Simulation summary

[PBEsol + non-self-consistent spin-orbit coupling on rescaled r2SCAN geometries] W [Im-3m], free-standing 1.83 nm thick (111) film, 20 atomic layers, 300 K, current along [10-1] (remark: not checked against measurements): ballistic conductance per width (Fermi level shifted by -0.2 eV) = 9.78 G₀/nm, ballistic conductance per width (Fermi level shifted by -0.1 eV) = 9.85 G₀/nm, ballistic conductance per width (Fermi level shifted by +0.1 eV) = 7.22 G₀/nm, ballistic conductance per width (Fermi level shifted by +0.2 eV) = 6.90 G₀/nm
[r2SCAN] Ge-doped polar orthorhombic ZrO₂ (Pca2₁) with Ge on 6.25% of cation sites, stress-free, one quasi-random Zr30Ge2O64 cell, lowest unconstrained path found for polarization reversal in 32 formula units (remark: not checked against measurements; the path passes a structure below both polar states): switching barrier = 4.6 meV per formula unit
[HSE06-D3(BJ)//r2SCAN+rVV10] amorphous Si₃N₄ surface with 4.3 NH₂ nm⁻² and 4.3 NH nm⁻², reaction N-H* + MoO2Cl2 → N-MoO2Cl* + HCl at a full inhibitor layer of butylamine (bound by BuNH2 → C4H11N*; 1.7 per nm²), less one molecule per cell,, 1.16 nm² cell (remark: not checked against measurements; its edge-sharing tetrahedra may be unusually reactive; one patch of a glass that a learned potential made; the slab has a lower form): reaction energy (from the separated reactants to the separated products) = -0.86 eV
[a mean-field microkinetic model on optB88-vdW//rev-vdW-DF2 (worse than guessing on published processes)] thermal ALD recipe for Ru on Ru(0001) (pulse order: (EtCp)Ru(DMPD), O₂), doses: 10 Pa for 2 s then 100 Pa for 10 s, with 5 s purges, dmpd: 2,4-dimethylpentadienyl (remark: this model missed its lab check; the model has no sink for the precursor's carbon, so any that stays limits growth; no sign that the precursor is stable): highest temperature of the ALD window (scanned from 50 to 400 °C) = 400 °C
[CCSD(T)//ωB97X-D3(BJ)] insertion channel of the gas-phase SiF₂ + SiH₂Cl₂ reaction leading to SiH₂ClSiClF₂ (remark: the same calculation in ωB97M-V missed its lab check on activation energies): activation enthalpy at 298 K (from separated reactants, singlet path) = 63.5 kJ/mol
[r2SCAN] a Si vacancy near the interface of HfO2 on Si(001), 3.1 Å into the Si from interface 1, the upper (001) face of Si against HfO2, at a site bonded to 4 Si, Fermi level at the VBM of Si, against Si (remark: one site in one model; includes a wider rearrangement of the stack; the carrier is trapped on other atoms nearby; not checked against measurements): formation energy (charge +1) = 2.86 eV
[rev-vdW-DF2] atomic N adsorbate on the NiAl (110) facet terminated by both Al and Ni, 1.4 N atoms/nm², most stable site: vibrational frequency of N in the fixed host (lowest of three modes) = 262 cm⁻¹, vibrational frequency of N in the fixed host (middle of three modes) = 469 cm⁻¹, vibrational frequency of N in the fixed host (highest of three modes) = 646 cm⁻¹
[ωB97M-V//ωB97X-D3(BJ)] gas-phase dissociation Mo(NtBu)F2⁺ → MoF2 + NtBu⁺ (rearranged) (remark: not checked against measurements): dissociation energy at 0 K = 2.85 eV